Calculated properties

Within TASK on r²SCAN+rVV10 geometries, 2H-MoS₂ (space group P63/mmc) with As replacing 1% of the S atoms (3.7×10²⁰ cm⁻³) (bulk layered compound, periodic impurities in the neutral charge state, lattice vectors from r2SCAN+rVV10 before doping, SOC off) (remark: not checked against measurements; the band edge that is followed isn't the host's outermost in this method) is found to have a theoretical intrinsic band gap of the host material of 1.226 eV.
heavily doped InAs (F-43m) with 3.7% substitution of In by Sn ([Sn] = 6.6×10²⁰ cm⁻³) (ordered doping with neutral centers, lattice parameters constrained to undoped r2SCAN+rVV10 values, excluding spin-orbit coupling) was studied in TASK on r²SCAN geometries (remark: not checked against measurements), where its theoretical intrinsic band gap of the host material equals 0.654 eV.
Within HSE06 on r²SCAN geometries, Ia-3 In₂O₃ containing 1.9×10²¹ Nb atoms/cm³ in place of 6.25% of the In atoms (ordered array of neutral impurities, 6 nearest-neighbor O, pure host's r2SCAN lattice, local symmetry 2, spin-orbit coupling neglected) (remark: not checked against measurements) is found to have a theoretical intrinsic band gap of the host material of 2.587 eV.
Within LAK on r²SCAN geometries, F-doped β-Ga₂O₃ (C2/m, 5.56% of O sites substituted, 3.2×10²¹ cm⁻³) (neutral dopants periodically arranged on C_s sites adjoining 3 Ga (including 1 tetrahedral), undoped lattice constants from r2SCAN, SOC omitted) (remark: not checked against measurements) is found to have a theoretical intrinsic band gap of the host material of 3.246 eV.
Within TASK on r²SCAN geometries, hexagonal SiC (4H, P6₃mc) with 1.3×10²¹ Ge atoms/cm³ occupying 2.78% of the C positions (ordered array of neutral impurities on quasi-cubic (k) sites, 4 nearest-neighbor Si, pure host's r2SCAN lattice, local symmetry 3m, spin-orbit coupling neglected) (remark: not checked against measurements) is found to have a theoretical intrinsic band gap of the host material of 2.955 eV.
Within HSE06 on r²SCAN geometries, Ge-doped 4H-SiC (P6₃mc, 1.56% of C sites substituted, 7.6×10²⁰ cm⁻³) (ordered array of neutral impurities on quasi-cubic (k) sites, 4 nearest-neighbor Si, pure host's r2SCAN lattice, local symmetry 3m, spin-orbit coupling neglected) (remark: not checked against measurements) is found to have a theoretical intrinsic band gap of the host material of 3.136 eV.
Within LAK on r²SCAN geometries, Ge (Fd-3m) with C on 1.56% of the Ge sites (6.8×10²⁰ cm⁻³) (periodic array of neutral dopants, at the undoped r2SCAN lattice, no spin-orbit coupling, conduction band edge taken at L) (remark: not checked against measurements) is found to have a theoretical intrinsic band gap of the host material of 0.754 eV.
Mo-doped β-Ga₂O₃ (C2/m, 8.33% of Ga sites substituted, 3.2×10²¹ cm⁻³) (charge-neutral periodic doping, site bonded to 6 oxygen atoms, cell fixed to the undoped r2SCAN lattice, no spin-orbit interaction) was studied in HSE06 on r²SCAN geometries (remark: not checked against measurements), where its theoretical intrinsic band gap of the host material equals 4.151 eV.
Within TASK on r²SCAN geometries, heavily doped GaAs (F-43m) with 3.12% substitution of Ga by Zn ([Zn] = 6.9×10²⁰ cm⁻³) (periodic charge-neutral doping, pristine r2SCAN lattice constants, SOC not included) (remark: not checked against measurements) is found to have a theoretical intrinsic band gap of the host material of 1.550 eV.
2H-MoS₂ (space group P63/mmc) with P replacing 1% of the S atoms (3.7×10²⁰ cm⁻³) (bulk layered compound, periodic impurities in the neutral charge state, lattice vectors from r2SCAN+rVV10 before doping, SOC off) was studied in LAK on r²SCAN+rVV10 geometries (remark: not checked against measurements), where its theoretical intrinsic band gap of the host material equals 1.080 eV.
Within r²SCAN, 4H-SiC (P63mc) with Te on 1.56% of the Si sites (7.6×10²⁰ cm⁻³) (periodic array of neutral dopants, site beside 4 C (hexagonal), at the undoped r2SCAN lattice, site symmetry 3m, no spin-orbit coupling) (remark: not checked against measurements) is found to have a theoretical intrinsic band gap of the host material of 2.605 eV.
Si-doped InGaZnO₄ (R3m, 4% of In sites, 4.9×10²⁰ cm⁻³) (crystalline, separate Ga and Zn layers, periodic dopants (q = 0), undoped r2SCAN cell, w/o SOC) was studied in r²SCAN (remark: not checked against measurements), where its theoretical intrinsic band gap of the host material equals 1.749 eV.
Within HSE06 on r²SCAN geometries, heavily doped GaAs (F-43m) with 3.12% substitution of Ga by Ge ([Ge] = 6.9×10²⁰ cm⁻³) (periodic charge-neutral doping, pristine r2SCAN lattice constants, SOC not included) (remark: not checked against measurements) is found to have a theoretical intrinsic band gap of the host material of 1.304 eV.
Within HSE06 on r²SCAN geometries, crystalline germanium (Fd-3m) doped to 1.4×10²¹ cm⁻³ with substitutional aluminum (3.12 atomic percent) (regularly spaced neutral dopants, constrained to the pristine r2SCAN cell, no SO coupling, CBM assigned to the L point) (remark: not checked against measurements; the band edge that is followed isn't the host's outermost in this method) is found to have a theoretical intrinsic band gap of the host material of 0.733 eV.
Within LAK on r²SCAN geometries, P6_3mc GaN with a substitutional Mg_Ga concentration of 6.1×10²⁰ cm⁻³ (1.39% of Ga sites) (periodic charge-neutral doping, pristine r2SCAN lattice constants, SOC not included) (remark: not checked against measurements) is found to have a theoretical intrinsic band gap of the host material of 2.699 eV.
Within LAK on r²SCAN geometries, SnO₂ (space group P42/mnm) with 1.56% of the O atoms replaced by H (8.6×10²⁰ cm⁻³) (periodic charge-neutral doping, pristine r2SCAN lattice constants, SOC not included) (remark: not checked against measurements) is found to have a theoretical intrinsic band gap of the host material of 2.192 eV.
GaAs (F-43m) with Ge on 3.7% of the Ga sites (8.1×10²⁰ cm⁻³) (periodic array of neutral dopants, at the undoped r2SCAN lattice, no spin-orbit coupling) was studied in HSE06 on r²SCAN geometries (remark: not checked against measurements), where its theoretical intrinsic band gap of the host material equals 1.318 eV.
ZnO (space group P63mc) doped with 2.6×10²¹ cm⁻³ Lu (6.25% of the Zn sublattice) (periodic charge-neutral doping, pristine r2SCAN lattice constants, SOC not included) was studied in r²SCAN (remark: not checked against measurements), where its theoretical intrinsic band gap of the host material equals 1.232 eV.
Within r²SCAN, P6_3mc GaN with a substitutional Si_N concentration of 6.1×10²⁰ cm⁻³ (1.39% of N sites) (periodic charge-neutral doping, pristine r2SCAN lattice constants, SOC not included) (remark: not checked against measurements) is found to have a theoretical intrinsic band gap of the host material of 2.326 eV.
Within TASK on r²SCAN geometries, hexagonal SiC (4H, P6₃mc) with 1.3×10²¹ Sb atoms/cm³ occupying 2.78% of the C positions (periodically repeated neutral dopants, h site coordinated by 4 Si, r2SCAN lattice constants of the pristine host, site symmetry 3m, no SOC) (remark: not checked against measurements) is found to have a theoretical intrinsic band gap of the host material of 2.955 eV.
hexagonal SiC (4H, P6₃mc) with 1.0×10²¹ B atoms/cm³ occupying 2.08% of the C positions (ordered array of neutral impurities on quasi-cubic (k) sites, 4 nearest-neighbor Si, pure host's r2SCAN lattice, local symmetry 3m, spin-orbit coupling neglected) was studied in HSE06 on r²SCAN geometries (remark: not checked against measurements), where its theoretical intrinsic band gap of the host material equals 3.136 eV.
Within LAK on r²SCAN geometries, ZnO (P63mc) with Br on 6.25% of the O sites (2.6×10²¹ cm⁻³) (periodic array of neutral dopants, at the undoped r2SCAN lattice, no spin-orbit coupling) (remark: not checked against measurements) is found to have a theoretical intrinsic band gap of the host material of 1.464 eV.
B-doped 4H-SiC (P6₃mc, 0.781% of Si sites substituted, 3.8×10²⁰ cm⁻³) (periodically repeated neutral dopants, h site coordinated by 4 C, r2SCAN lattice constants of the pristine host, site symmetry 3m, no SOC) was studied in TASK on r²SCAN geometries (remark: not checked against measurements), where its theoretical intrinsic band gap of the host material equals 2.955 eV.
Within LAK on r²SCAN geometries, β-Ga₂O₃:Hf (C2/m, [Hf] = 6.3×10²⁰ cm⁻³, on 1.67% of Ga sites) (charge-neutral periodic doping, site bonded to 6 oxygen atoms, cell fixed to the undoped r2SCAN lattice, no spin-orbit interaction) (remark: not checked against measurements) is found to have a theoretical intrinsic band gap of the host material of 3.245 eV.